Simulation summary

Within N12, Ni2VPO7 (Cm) (spins up-up-down) is found to have a maximum local spin moment of 1.501 Bohr magnetons and a magnetic energy difference E − E(FM start) of -2.147 meV per Ni atom.
Within GGA-PBEsol, MgMnH6 (P312, #149) (remark: not the ground state) is found to have a maximum local spin moment of 2.947 Bohr magnetons.
Within LDA, KYNiCl6 (P312, #149) is found to have a maximum local spin moment of 1.427 Bohr magnetons.
Within optB86b-vdW, CaNiO (P42/mmc, #131) (same cell size and shape as CaNiN) is found to have a maximum local spin moment of 0.000 Bohr magnetons.
Within LMBJ, KIrF6 (R-3m, #166) is found to have a maximum local spin moment of 1.606 Bohr magnetons.
Within r²SCAN, Gd2MoO6 (I-42m, #121) (under an applied pressure of 12 GPa) is found to have a maximum local spin moment of 6.746 Bohr magnetons.
Within sX-LDA, SrFeBi2O6 (R3, #146) (up-up-down spin configuration) is found to have a maximum local spin moment of 4.536 Bohr magnetons.
Sr2CoB2O6 (C2/m, #12) (under biaxial strain of +3% in the (001) plane) was studied in vdW-DF, where its maximum local spin moment equals 2.560 Bohr magnetons.